Calculated properties

Within DFT-LDA, ordered Ga0.25Al0.75Sb (space group Pmm2, No. 25) (at 4 GPa) (remark: doubtful: the k-mesh, or the interpolation on it, may be too coarse) is found to have an average DOS within approximately ±0.2 eV of the Fermi level of 0.457 states/eV per atom.

CaCdZnSb2 (space group P3m1, No. 156) (+2% biaxial strain in the (0001) plane) was studied in rSCAN, where its average DOS within approximately ±0.2 eV of the Fermi level equals 0.023 states/eV per atom.

corundum-type Ti2O3 (space group R-3c, No. 167) (+1% biaxial strain in the (10-10) plane) was studied in LDA (VWN) (remark: doubtful), where its average DOS within approximately ±0.2 eV of the Fermi level equals 0.436 states/eV per atom.

Within DFT (PBEsol), AuNiPdSn (space group P3m1, No. 156) (-2.4% biaxial strain in the (11-20) plane) is found to have an average DOS within approximately ±0.2 eV of the Fermi level of 0.508 states/eV per atom, a Fermi-surface average of v_F of 4.737 10⁵ m/s, a strain energy E_s of 6.352 meV/atom and a mean in-plane stress σ_∥ (positive = tensile) of -2.554 GPa.

Within r2SCAN meta-GGA, NbRh (space group P4/mmm, No. 123) is found to have an average DOS within approximately ±0.2 eV of the Fermi level of 0.789 states/eV per atom, a Fermi-surface average of v_F of 6.326 10⁵ m/s, a Hill shear modulus of 82.27 GPa, a Young's modulus (Voigt–Reuss–Hill average) of 221.4 GPa, an elastic stiffness coefficient c11 of 386.3 GPa and an elastic stiffness coefficient c12 of 134.7 GPa.

Cr3Si-type Nb3Si was studied in PW91, where its average DOS within approximately ±0.2 eV of the Fermi level equals 1.263 states/eV per atom.

Within RPBE, La3Si2 (space group P4/mbm) (-1% biaxial strain in the (110) plane) is found to have an average DOS within approximately ±0.2 eV of the Fermi level of 1.085 states/eV per atom.

Within rSCAN, HfNbTa2Mo4 (space group P4/mmm, No. 123) is found to have an average DOS within approximately ±0.2 eV of the Fermi level of 0.944 states/eV per atom.

Fe3Co4Pt (space group Cmmm, No. 65) (+2.4% uniaxial strain along [001], other dimensions held) was studied in AM05, where its average DOS within approximately ±0.2 eV of the Fermi level equals 0.703 states/eV per atom, its spin polarization ratio near the Fermi energy equals -54.71 % and its maximum local spin moment equals 2.767 μ_B.

Co4GeP (space group P-6m2, No. 187) was studied in RPBE, where its average DOS within approximately ±0.2 eV of the Fermi level equals 0.890 states/eV per atom.

Within DFT (PBE), Hf6BiSb (space group P-6m2, No. 187) is found to have an average DOS within approximately ±0.2 eV of the Fermi level of 1.222 states/eV per atom.

RuNi3Si4 (space group Pm, No. 6) was studied in DFT (PBE), where its average DOS within approximately ±0.2 eV of the Fermi level equals 0.215 states/eV per atom.

NbVGa6 (space group C2/m, No. 12) (+6.75% shear strain between [100] and [010]) was studied in revPBE, where its average DOS within approximately ±0.2 eV of the Fermi level equals 0.202 states/eV per atom.

ordered Mg0.5Cd0.5 (space group Pm-3m, No. 221) was studied in r2SCAN meta-GGA, where its average DOS within approximately ±0.2 eV of the Fermi level equals 0.313 states/eV per atom.

Ru2CuNi (space group Pmmm, No. 47) (+1.5% biaxial strain in the (001) plane) was studied in DFT (PBEsol), where its average DOS within approximately ±0.2 eV of the Fermi level equals 1.142 states/eV per atom, its Fermi-surface average of v_F equals 3.380 10⁵ m/s, its strain energy E_s equals 3.589 meV/atom and its mean in-plane stress σ_∥ (positive = tensile) equals 3.415 GPa.

Within DFT (PBE), bcc Fe (space group Im-3m) is found to have an average DOS within approximately ±0.2 eV of the Fermi level of 0.956 states/eV per atom, a Fermi-surface average of v_F of 3.909 10⁵ m/s, a spin polarization ratio near the Fermi energy of 45.61 %, a Hill shear modulus of 79.60 GPa, a Young's modulus (Voigt–Reuss–Hill average) of 210.0 GPa and an elastic stiffness coefficient c11 of 275.0 GPa. Measurements on it find a shear modulus of 82 GPa (polycrystal, electrolytic), a Young's modulus of 211 GPa (electrolytic iron) and a C11 of 237 GPa (bcc, 250 K).

α-Sc (at 3 GPa) was studied in DFT (PBE), where its average DOS within approximately ±0.2 eV of the Fermi level equals 1.899 states/eV per atom, its Fermi-surface average of v_F equals 2.465 10⁵ m/s, its direction-averaged ω_p equals 3.975 eV, its Drude plasma frequency for light polarized in the basal plane equals 3.236 eV, its c-axis Drude plasma frequency equals 5.143 eV and its direction-averaged ρλ equals 8.640 10⁻¹⁶ Ω m².

cubic KCoF3 was studied in DFT (PBE) (remark: not the ground state), where its average DOS within approximately ±0.2 eV of the Fermi level equals 0.923 states/eV per atom, its spin polarization ratio near the Fermi energy equals -100 % and its maximum local spin moment equals 2.810 μ_B. When KCoF3 (Pm-3m) is measured, the ordered moment is 3.3 μB (perovskite, for Co).

Within DFT (PBEsol), AuAgSn3 (space group C2) (remark: doubtful) is found to have an average DOS within approximately ±0.2 eV of the Fermi level of 0.425 states/eV per atom.

Within DFT (PBE), Ti2CoCu (space group P4/mmm) is found to have an average DOS within approximately ±0.2 eV of the Fermi level of 1.142 states/eV per atom and a Fermi-surface average of v_F of 2.740 10⁵ m/s.

Within optB88-vdW, HfZrSnTe6 (space group P3m1) is found to have an average DOS within approximately ±0.2 eV of the Fermi level of 0.316 states/eV per atom.

MnFePdNi (space group P4mm, No. 99) was studied in DFT (PBEsol), where its average DOS within approximately ±0.2 eV of the Fermi level equals 0.704 states/eV per atom, its Fermi-surface average of v_F equals 3.531 10⁵ m/s, its spin polarization ratio near the Fermi energy equals -52.69 % and its maximum local spin moment equals 3.412 μ_B.

TaVC2 (space group R-3m, No. 166) was studied in TPSS, where its average DOS within approximately ±0.2 eV of the Fermi level equals 0.413 states/eV per atom and its Fermi-surface average of v_F equals 4.906 10⁵ m/s.

Within DFT (PBEsol), RuIrGe (space group P63/mmc, No. 194) is found to have an average DOS within approximately ±0.2 eV of the Fermi level of 0.668 states/eV per atom.

Within DFT (PBE), PdNiSi4 (space group R-3m, No. 166) is found to have an average DOS within approximately ±0.2 eV of the Fermi level of 0.343 states/eV per atom.

Within DFT-LDA, B2 RuAl is found to have an average DOS within approximately ±0.2 eV of the Fermi level of 0.803 states/eV per atom and a Fermi-surface average of v_F of 5.517 10⁵ m/s.

HfTi3Si3Ge (space group Pm, No. 6) was studied in DFT-LDA, where its average DOS within approximately ±0.2 eV of the Fermi level equals 0.278 states/eV per atom.

Within WC, InGaPSb (space group P3m1, No. 156) is found to have an average DOS within approximately ±0.2 eV of the Fermi level of 0.170 states/eV per atom.

Within DFT (PBE), Au2In3Sb (space group R3m, No. 160) is found to have an average DOS within approximately ±0.2 eV of the Fermi level of 0.407 states/eV per atom.

Within DFT (PBE), AgIn2 (space group I4/mmm, No. 139) (at 1.5 GPa) is found to have an average DOS within approximately ±0.2 eV of the Fermi level of 0.428 states/eV per atom and a Fermi-surface average of v_F of 11.56 10⁵ m/s.

PbGe (space group P63mc, No. 186) was studied in DFT (PBE), where its average DOS within approximately ±0.2 eV of the Fermi level equals 0.165 states/eV per atom, its Hill shear modulus equals 18.92 GPa, its Young's modulus (Voigt–Reuss–Hill average) equals 48.50 GPa, its elastic stiffness coefficient c11 equals 63.79 GPa, its elastic stiffness coefficient c12 equals 25.06 GPa and its elastic stiffness coefficient c13 equals 20.96 GPa.

GeSe (space group P63/mmc, No. 194) was studied in r2SCAN+rVV10, where its average DOS within approximately ±0.2 eV of the Fermi level equals 0.100 states/eV per atom.